DFT results

compound, symmetry, system, functional, remark, result
trigonal NaGeBiTe3, #156, "neutral bismuth vacancy defect (v(Bi)), 24-atom cell", BLYP, "doubtful: the moment doesn't fit the electron count, so bands are partly filled on this k-mesh", net spin magnetic moment per cell 0.592 μB; maximum site-projected spin moment 0.082 μB
monoclinic NbVO5, #11, -, OFR2, doubtful: it includes the strain energy of another functional's geometry, heat of formation -2.54 eV per atom
cubic Ti4FeRu3Al8, #215, -, DFT-PBEsol, -, m_h* (harmonic average over directions) 0.879 m_e; mixing energy relative to TiRuAl2 and TiFeAl2 in the F-43m structure 1.683 meV per atom
monoclinic TaAu5, #12, -, DFT-r2SCAN, -, DOS within ~0.2 eV of E_F 0.426 states/eV per atom
orthorhombic Mg4La2PtPd, #38, "(010)-oriented surface, 8.5 Å film", WC, -, DOS within ~0.2 eV of E_F 0.773 states/eV per atom
Ba4SnP, P4/mmm, -, r²SCAN+SOC, -, DOS within ~0.2 eV of E_F 0.589 states/eV per atom
trigonal PtNi5, #164, "(10-10)-oriented surface, 4.4 Å film", DFT-r2SCAN, -, WF 4.74 eV
trigonal PtPd3Te8, #164, "indium substitutional on palladium (In(Pd)) (site 2 of 2), 1 in 9", AM05, doubtful: it includes the strain energy of another functional's geometry, ΔE_sub 0.69 eV
WSnS2Se2, -, "tellurium substitutional on selenium (Te(Se)) (2-fold site) in a sheet, 25% Te", rev-vdW-DF2, doubtful, WF 5.79 eV
monoclinic Fe2Pd8Ag, #12, "(100)-oriented surface, 13.2 Å film", DFT-HSE06, -, WF 4.35 eV
tetragonal PtCu2, #141, "(001)-oriented surface, 22.3 Å film", DFT-r2SCAN, -, average nearest-neighbour interatomic distance 2.588 Å; slab thickness between the outermost nuclei 20.43 Å; closest atom–atom distance 2.569 Å
Fe5AgGe2, Pn-3m, far pair, DFT-r2SCAN, doubtful, pair interaction energy E_int (negative values indicate attraction) 0.818 eV
rhombohedral Ta2V3W, #166, "neutral tantalum-on-vanadium antisite (Ta(V)), 24-atom cell, from the pure elements", mBEEF, doubtful: it includes the strain energy of another functional's geometry, E_form 0.38 eV
orthorhombic CoPt2Cu4, #71, -, MACE-MPA-0 (machine-learned potential), -, heat of formation -0.04 eV per atom
Ta2BSe2, R-3m, "sheet, 3 layers", rVV10, -, WF 5.31 eV
K2ThAu2Te4, C2/m, "(010) surface, 9.1 Å film", DFT-r2SCAN, -, electron affinity 3.37 eV